DFT results

ωB97M-V/C-PCM//B3LYP-D4 run on the aqueous oxidation of the Si-Si bond of Si(SiH3)(NH2)(OH)-SiH3 (a cluster model of silicon with nitrogen) by HO2⁻, 3 further explicit waters, etchant at 1 mol/L, multistep oxidation (remark: this method missed its lab check) finished: Gibbs free energy barrier at 25 °C (largest rise from the reactants or any preceding minimum) = 24.2 kJ mol⁻¹, log10 of the per-bond transition state theory rate in s⁻¹ at 25 °C in 1 M etchant = 8.6
r2SCAN-D4/SMD//B3LYP-D4 run on the aqueous cleavage of the Si-C bond of SiF-CH2 at a corner of the cage Si4(CH2)6, whose other corners bear H (a cluster model of SiC) by acid hydrolysis with H3O⁺, 3 further explicit waters, etchant at 1 mol/L, direct path with no adduct (remark: this method missed its lab check; probably too high, as the hydronium must stay beside the bond) finished: Gibbs free energy barrier at 25 °C (largest rise from the reactants or any preceding minimum) = 180.3 kJ mol⁻¹, log10 of the per-bond transition state theory rate in s⁻¹ at 25 °C in 1 M etchant = -18.8
PBE0-D3(BJ)/SMD//B3LYP-D4 run on breaking of the germanium-germanium bond in Ge(GeH3)(OH)2-GeH3 (a molecular model of germanium) by the H2F3⁻ ion in water, associative pathway, 3 additional explicit waters, etchant concentration 1 mol/L (remark: this method missed its lab check; ωB97M-V's barriers for Ge and SiGe are far above those from measured etch rates) finished: Gibbs free energy barrier at 25 °C (largest rise from the reactants or any preceding minimum) = 118.0 kJ mol⁻¹, log10 of the per-bond transition state theory rate in s⁻¹ at 25 °C in 1 M etchant = -7.9
PBE0-D3(BJ)/SMD//B3LYP-D4 run on Si–Ge bond cleavage by aqueous HF2⁻ in Si(OSiH3)2(GeH3)-GeH3 (a cluster model of SiGe beneath its native oxide), associative pathway, 3 additional explicit waters, etchant concentration 1 mol/L (remark: this method missed its lab check; ωB97M-V's barriers for Ge and SiGe are far above those from measured etch rates) finished: Gibbs free energy barrier at 25 °C (largest rise from the reactants or any preceding minimum) = 55.3 kJ mol⁻¹, log10 of the per-bond transition state theory rate in s⁻¹ at 25 °C in 1 M etchant = 3.1
r2SCAN-D4/SMD//B3LYP-D4 run on ScF2(H2O)–OSc(OH)2(H2O) + H2O (aqueous Sc–O cleavage, Sc2O3 cluster model), hydrolytic cleavage in neat water with 3 additional explicit waters (remark: this method missed its lab check; the metal has fewer neighbors than in many solids, so may react far more easily than its film; the metal may hold too few waters; ωB97M-V's barriers on metals are below measured ones; forms with a further bridge, which can be much lower, were left out) finished: Gibbs free energy barrier at 25 °C (largest rise from the reactants or any preceding minimum) = 49.4 kJ mol⁻¹, common logarithm of the transition-state theory (TST) rate per bond per second in pure water at 25 °C = 4.1
ωB97M-V/C-PCM//B3LYP-D4 run on aqueous cleavage of the Si-O bond of Si(CH3)-O at a corner of the cage Si4O6, whose other corners bear H (a cluster model of a low-k organosilicate) by water, microsolvated by 3 additional waters, in pure water, direct adduct-free channel (remark: this method missed its lab check) finished: Gibbs free energy barrier at 25 °C (largest rise from the reactants or any preceding minimum) = 96.3 kJ mol⁻¹, common logarithm of the transition-state theory (TST) rate per bond per second in pure water at 25 °C = -4.1
DLPNO-CCSD(T)/CBS//B3LYP-D4 plus ωB97M-V/SMD solvation run on aqueous cleavage of the Si-H bond of Si(NH2)3-H (a cluster model of hydrogen-rich nitride or polysilazane) by water, pure water, 3 explicit water molecules added, via the associative pathway (remark: this method missed its lab check; probably overstates the barrier, as another protonated group would leave first) finished: Gibbs free energy barrier at 25 °C (largest rise from the reactants or any preceding minimum, including off-path minima) = 96.5 kJ mol⁻¹, common logarithm of the transition-state theory (TST) rate per bond per second in pure water at 25 °C = -4.1
PBE0-D3(BJ)/SMD//B3LYP-D4 run on the aqueous cleavage of the Si-N bond of Si(NH2)3-N(SiH3)2 (a cluster model of silicon nitride) by acetic acid, 3 further explicit waters, etchant at 1 mol/L, associative path (remark: this method missed its lab check; probably overstates the barrier, as another protonated group would leave first; ωB97M-V's Si-N barriers are far below those from measured etch rates) finished: Gibbs free energy barrier at 25 °C (largest rise from the reactants or any preceding minimum) = 108.2 kJ mol⁻¹, log10 of the per-bond transition state theory rate in s⁻¹ at 25 °C in 1 M etchant = -6.2
r2SCAN-D4/SMD//B3LYP-D4 run on Si–Si bond scission by HF2⁻ in water for the silicon model cluster SiH2(SiH3)–SiH3, 3 added explicit waters, c(etchant) = 1 mol/L, associative path instead of the lowest path located (remark: this method missed its lab check) finished: Gibbs free energy barrier at 25 °C (largest rise from the reactants or any preceding minimum) = 103.4 kJ mol⁻¹
PBE0-D3(BJ)/SMD//B3LYP-D4 run on water-induced Ge–Ge bond scission in the Ge(GeH3)2(OH)-GeH3 cluster model of germanium in aqueous solution, neat H₂O, 3 added explicit H₂O, direct route other than the lowest-lying one located, no intermediate adduct (remark: this method missed its lab check; the vibrations don't confirm a saddle; ωB97M-V's barriers for Ge and SiGe are far above those from measured etch rates) finished: Gibbs free energy barrier at 25 °C (largest rise from the reactants or any preceding minimum) = 143.8 kJ mol⁻¹
LC-ωPBE-D3(BJ)/SMD//B3LYP-D4 run on aqueous cleavage of the Si-F bond of Si(OSiH3)3-F (a cluster model of fluorinated SiO2) by water (helped by NH4⁺), 3 added explicit waters, c(etchant) = 1 mol/L, associative path instead of the lowest path located (remark: this method missed its lab check) finished: Gibbs free energy barrier at 25 °C (largest rise from the reactants or any preceding minimum) = 84.1 kJ mol⁻¹
LC-ωPBE-D3(BJ)/SMD//B3LYP-D4 run on the aqueous cleavage of the Si-N bond of Si(NH2)3-NHSiH3 (a cluster model of silicon nitride) by two HF, 3 further explicit waters, etchant at 1 mol/L, its parts already together, an alternative to the lowest path found, associative path (remark: this method missed its lab check; ωB97M-V's Si-N barriers are far below those from measured etch rates) finished: Gibbs free energy barrier at 25 °C (largest rise from the reactants or any preceding minimum) = 50.5 kJ mol⁻¹
LC-ωPBE-D3(BJ)/SMD//B3LYP-D4 run on the aqueous cleavage of the Al-N bond of [Al(OH)3-NH2]⁻ (a cluster model of AlN in an alkali) by F⁻, 3 further explicit waters, etchant at 1 mol/L, a path on which the metal first binds the new group (remark: this method missed its lab check; continuum solvation is poor at so high a charge; the metal has fewer neighbors than in many solids, so may react far more easily than its film; the metal may hold too few waters; ωB97M-V's barriers on metals are below measured ones) finished: Gibbs free energy barrier at 25 °C (largest rise from the reactants or any preceding minimum) = 42.9 kJ mol⁻¹, log10 of the per-bond transition state theory rate in s⁻¹ at 25 °C in 1 M etchant = 5.3
LC-ωPBE-D3(BJ)/SMD//B3LYP-D4 run on Si–O bond cleavage in Si(OH)2F-OSi(OH)3 (SiO2 cluster model) by HF with HCl in aqueous solution, 1 M pre-complexed etchant, +3 explicit H2O, associative route (remark: this method missed its lab check) finished: Gibbs free energy barrier at 25 °C (largest rise from the reactants or any preceding minimum) = 41.3 kJ mol⁻¹, common logarithm of the transition-state theory (TST) rate per bond per second with 1 molar pre-associated etchant at 25 °C = 5.6
PBE0-D3(BJ)/SMD//B3LYP-D4 run on the aqueous cleavage of the Si-O bond of SiH(SiH3)2-OH (a cluster model of silicon) by F⁻, 3 further explicit waters, etchant at 1 mol/L, associative path (remark: this method missed its lab check) finished: Gibbs free energy barrier at 25 °C (largest rise from the reactants or any preceding minimum) = 84.2 kJ mol⁻¹, log10 of the per-bond transition state theory rate in s⁻¹ at 25 °C in 1 M etchant = -2.0
ωB97M-V/SMD//B3LYP-D4 run on Si(OH)F2–OSi(OH)3 + H2O (aqueous Si–O cleavage, SiO2 cluster model), pure water, 3 explicit water molecules added, via the associative pathway (remark: this method missed its lab check) finished: Gibbs free energy barrier at 25 °C (largest rise from the reactants or any preceding minimum) = 37.4 kJ mol⁻¹, common logarithm of the transition-state theory (TST) rate per bond per second in pure water at 25 °C = 6.2
r2SCAN-D4/SMD//B3LYP-D4 run on HF-induced Si–O bond rupture in the HSQ model compound SiH2(OH)–OSiH3 in aqueous media, associative pathway, 3 additional explicit waters, etchant concentration 1 mol/L (remark: this method missed its lab check) finished: Gibbs free energy barrier at 25 °C (largest rise from the reactants or any preceding minimum) = 37.2 kJ mol⁻¹, log10 of the per-bond transition state theory rate in s⁻¹ at 25 °C in 1 M etchant = 6.3
LC-ωPBE-D3(BJ)/SMD//B3LYP-D4 run on the aqueous cleavage of the Ga-N bond of Ga(OH)2(H2O)-NHGa(OH)2(H2O) (a cluster model of GaN) by HF with H3O⁺, 3 further explicit waters, etchant at 1 mol/L, its parts already together, a path on which the metal first binds the new group (remark: this method missed its lab check; the metal has fewer neighbors than in many solids, so may react far more easily than its film; the metal may hold too few waters; ωB97M-V's barriers on metals are below measured ones; forms with a further bridge, which can be much lower, were left out) finished: Gibbs free energy barrier at 25 °C (largest rise from the reactants or any preceding minimum) = 76.6 kJ mol⁻¹, common logarithm of the transition-state theory (TST) rate per bond per second with 1 molar pre-associated etchant at 25 °C = -0.6
ωB97M-V/SMD//B3LYP-D4 run on Ge–Ge bond scission in Ge(GeH3)(OH)2-GeH3 (Ge cluster model) by aqueous OH⁻ in the presence of N(CH3)4⁺, 1 M pre-complexed etchant, +3 explicit H2O, associative route (remark: this method missed its lab check; ωB97M-V's barriers for Ge and SiGe are far above those from measured etch rates) finished: Gibbs free energy barrier at 25 °C (largest rise from the reactants or any preceding minimum) = 63.0 kJ mol⁻¹, common logarithm of the transition-state theory (TST) rate per bond per second with 1 molar pre-associated etchant at 25 °C = 1.7
ωB97M-V/SMD//B3LYP-D4 run on aqueous scission of the silicon–oxygen bond in SiF3-OSi(OSiH3)3 (a molecular model for SiO2) by HF in the presence of H3O⁺, associative mechanism, not the lowest pathway located, 3 additional explicit waters, preformed etchant complex at 1 mol/L (remark: this method missed its lab check) finished: Gibbs free energy barrier at 25 °C (largest rise from the reactants or any preceding minimum) = 46.9 kJ mol⁻¹
DLPNO-CCSD(T)/CBS//B3LYP-D4 plus ωB97M-V/SMD solvation run on HF attack on Si(OH)3-Cl with Si–Cl cleavage in water, 3 extra explicit H2O, [etchant] = 1 M, direct route, no adduct (remark: this method missed its lab check) finished: Gibbs free energy barrier at 25 °C (largest rise from the reactants or any preceding minimum) = 54.1 kJ mol⁻¹, log10 of the per-bond transition state theory rate in s⁻¹ at 25 °C in 1 M etchant = 3.3
ωB97M-V/SMD//B3LYP-D4 run on the aqueous cleavage of the Ge-S bond of Ge(OH)3-SGeH3 (a cluster model of sulfur-passivated germanium) by water, 3 further explicit waters, in pure water, associative path (remark: this method missed its lab check) finished: Gibbs free energy barrier at 25 °C (largest rise from the reactants or any preceding minimum) = 90.3 kJ mol⁻¹, common logarithm of the transition-state theory (TST) rate per bond per second in pure water at 25 °C = -3.0
PBE0-D3(BJ)/SMD//B3LYP-D4 run on ClO⁻-mediated Si–H bond oxidation of the Si model cluster SiH(SiH3)2–H in water, 3 extra explicit H2O, [etchant] = 1 M, multistep oxidation pathway (remark: this method missed its lab check) finished: Gibbs free energy barrier at 25 °C (largest rise from the reactants or any preceding minimum) = 79.1 kJ mol⁻¹, log10 of the per-bond transition state theory rate in s⁻¹ at 25 °C in 1 M etchant = -1.1
ωB97M-V/SMD//B3LYP-D4 run on aqueous cleavage of the Si-Si bond of SiH2(OH)-SiH2CH3 (a cluster model of carbon-doped silicon) by F⁻, 3 added explicit waters, c(etchant) = 1 mol/L, associative path instead of the lowest path located (remark: this method missed its lab check; rough, as a constrained structure stands in for a saddle) finished: Gibbs free energy barrier at 25 °C (largest rise from the reactants or any preceding minimum) = 88.8 kJ mol⁻¹